Si-site Bi (Bi_Si) in β-silicon nitride (total spin moment of 1 μB in the 0 charge state and 0 μB in the -1 charge state, with a metastable structure in the 0 charge state) was studied in DFT (r2SCAN) (remark: it has rearranged away from the named sites; one charge is never the lowest (negative U)), where its offset ΔQ of the potential energy curve minima for charge states 0 and -1 equals 1.11 amu^½ Å and its maximum ionic displacement between the 0 and -1 charge states equals 0.10 Å.

Within r2SCAN ΔSCF on r2SCAN+rVV10 geometries, a C atom (in C3H8HfN; bonded to 3 H and C) of the adsorbed product of the step O-H* + (O)2Hf(NEtMe)2* → (O)3Hf(NEtMe)* + HNEtMe (earlier: Hf(NEtMe)4 binds at O-H and loses NEtMe as HNEtMe, then the grafted group loses NEtMe as HNEtMe to another O-H) on amorphous SiO2 with a surface OH density of 4.1 nm⁻² (adsorption density 0.69 nm⁻²) (remark: not checked against measurements; one small patch, and a learned potential made the glass; the surface is metastable, as it has a lower form; the product may have lower forms) is found to have a C 1s core-level shift vs. C bound to 3 H and another C in gas-phase TEMAH of 0.33 eV, an initial-state part of the C 1s shift (relative to C bonded to 3 H and C in gaseous Hf(NEtMe)4) of 0.68 eV and a final-state (screening) part of the C 1s shift (relative to C bonded to 3 H and C in gaseous Hf(NEtMe)4) of -0.35 eV.

Within transition-state theory on RPBE, an isolated Mo adatom on Co(0001) whose top layer contains Ir at a fraction of 1/4 (remark: not checked against measurements; functionals disagree on its spin; the added element's arrangement is assumed) is found to have a hop frequency per pathway in the easiest direction at 25 °C of 580000 s⁻¹, a hop frequency per pathway in the easiest direction at 100 °C of 1.3e+07 s⁻¹, a hop frequency per pathway in the easiest direction at 250 °C of 4.6e+08 s⁻¹ and a hop frequency per pathway in the easiest direction at 400 °C of 3.3e+09 s⁻¹.

the gas-phase ion-pair formation e⁻ + P(OMe)2 → P(OMe)⁺ + OCH3⁻ + e⁻ was studied in r2SCAN-D4//ωB97X-D3(BJ) (remark: not checked against measurements), where its thermochemical onset at 0 K equals 10.04 eV.

OH(ads) on bare monoclinic-phase HfO2(-111) (molecular adsorbate, areal density 0.76 nm⁻²) was studied in r2SCAN+rVV10, where its shortest bond length between an O atom of the adsorbate and an Hf atom of the surface equals 2.15 Å and its largest Δr(O–H) upon adsorption equals -0.009 Å.

A native vanadium interstitial in vanadium trialuminide (space group I4/mmm) (D0_22 structure) was studied in RPBE (remark: the same calculation in r2SCAN missed its lab check on diffusion in compounds; a lower path may exist), where its in-plane migration energy Em (⊥ c) equals 0.90 eV, its sum of defect formation energy and basal-plane migration barrier, stoichiometric crystal at 300 °C equals 5.66 eV, its migration energy along the c axis equals 1.82 eV and its activation energy for diffusion along c (formation + migration), stoichiometric crystal at 300 °C equals 6.58 eV.

Within LC-ωPBE-D3(BJ)/SMD//B3LYP-D4, aqueous-phase oxidation of the germanium–hydrogen bond in GeH3-H by peroxyacetic acid (3 additional explicit water molecules, 1 M etchant, single-step oxidation) (remark: this method missed its lab check; B3LYP-D4 and ωB97M-V disagree, so the saddle may be misplaced; ωB97M-V's barriers for Ge and SiGe are far above those from measured etch rates) is found to have a ΔG‡ at 25 °C (maximum rise in G from the reactants or any prior minimum) of 156.6 kJ mol⁻¹ and a log10 of the Eyring rate constant per bond (s⁻¹) at 25 °C and 1 M etchant of -14.6.

Within r2SCAN+rVV10, a free-standing ZrO2 slab (parent phase: monoclinic P21/c, orientation: (011), cation layers: 8) (1 O per face in a 38 Å² surface unit cell, each replaced with 2 Cl) (remark: not checked against measurements) is found to have a distance between cation planes 1 and 2, counting inward from the surface (average of top and bottom faces) of 1.487 Å, a distance between cation planes 2 and 3, counting inward from the surface (average of top and bottom faces) of 2.163 Å, a distance between cation planes 3 and 4, counting inward from the surface (average of top and bottom faces) of 1.549 Å and a distance between cation planes 4 and 5, counting inward from the surface (average of top and bottom faces) of 2.162 Å.

Within r2SCAN+rVV10, the reaction Ru(tmm)(CO)3 → C7H5O3Ru* + H* (by C-H scission; Ru(tmm)(CO)3 = tricarbonyl(trimethylenemethane)ruthenium) at a full inhibitor layer of pyridine (bound by pyridine → C5H4N* + ½ H2; 4.6 per nm²) on bare Mo(110) (1.54 nm² cell) (remark: not checked against measurements) is found to have a transition-state energy referenced to the reactants at infinite separation of 1.92 eV, an energy barrier with respect to the adsorbed state of 2.43 eV, an ETS(inhibited) − ETS(uninhibited), each at its best site of 7.11 eV and a reaction energy before product desorption, relative to the separated reactants of 0.69 eV.

the [Ni(C3H4N2)(OH)(H2O)4]⁺ cation in water (octahedral, triplet, ligand bound by 1 ring N, protonated at ring N; ligand, in any protonation state: imidazole) was studied in ωB97M-V/SMD//B3LYP-D4 with no outer waters, where its HOMO level equals -9.238 eV, its lowest unoccupied MO energy (orbital may be spatially diffuse) equals 0.560 eV, its ΔG_solv (implicit solvent) equals -305.1 kJ mol⁻¹ and its μ (center-of-mass origin) equals 7.04 D.

YZn5 (space group P6/mmm) (r2SCAN structure) was studied in r2SCAN with spin–orbit coupling + Boltzmann transport with a constant mean free path (remark: not checked against measurements), where its transverse orbital magnetoresistance Δρ/ρ at Bλ = 100 T nm (averaged over three axes) equals 2.3 %, its transverse orbital magnetoresistance Δρ/ρ at Bλ = 1000 T nm (averaged over three axes) equals 48 %, its longitudinal orbital MR (three-axis average, field × mean free path = 100 T nm) equals 1.1 % and its longitudinal orbital MR (three-axis average, field × mean free path = 1000 T nm) equals 19 %.

The reaction C2H6ClOSi* + H* → C2H7ClOSi at a full inhibitor layer of dichlorodimethylsilane (bound by SiMe2Cl2 + H* → SiC2H6Cl* + HCl; 3.6 per nm²) on OH-terminated amorphous Al2O3 (7.2 OH nm⁻²) (lateral cell area: 1.11 nm²) was studied in transition-state theory on optB88-vdW//r2SCAN+rVV10 (remark: r2SCAN+rVV10 missed its lab check on layers' densities and losses; one patch of a glass that a learned potential made; the loss may only thin the layer; the slab has a lower form), where its log10(net TOF / s⁻¹) at 150 °C, without competing reactions equals 4.0, its log10(net TOF / s⁻¹) at 250 °C, without competing reactions equals 6.8, its log10(net TOF / s⁻¹) at 350 °C, without competing reactions equals 8.4 and its log10(net TOF / s⁻¹) at 450 °C, without competing reactions equals 9.2.